DFT results

According to DFT (LDA), the (010) surface plane of Cd3ZnS3Te in Cm (10.3 Å film) has an electron affinity (EA) of 4.27 eV.

According to DFT-HSE06, the (110) surface plane of BaPdS2 in Cmcm (17.0 Å film) has an electron affinity (EA) of 2.65 eV.

According to DFT-r2SCAN, the (11-20) surface plane of ordered MgSe0.5Te0.5 in P3m1 (13.2 Å film) has an electron affinity (EA) of 3.12 eV.

According to DFT (LDA), an ultrathin sheet of TiSn4Se10 has an electron affinity (EA) of 5.84 eV.

According to DFT-HSE06, the (010) surface plane of CaBiS2Br in C2/m (8.0 Å film) has an electron affinity (EA) of 3.29 eV.

At the DFT-PBEsol level, the (100) surface plane of CaAgAsO4 in I-4 (8.4 Å film) shows an electron affinity (EA) of 3.89 eV.

At the DFT-r2SCAN level, the (100) surface of CaHfV2O8 in I-4m2 (7.0 Å film) shows an electron affinity (EA) of 4.61 eV.

According to DFT-HSE06, the (110) surface plane of Fr2ScInCl6 in Fm-3m (7.7 Å film) has an electron affinity (EA) of 2.22 eV.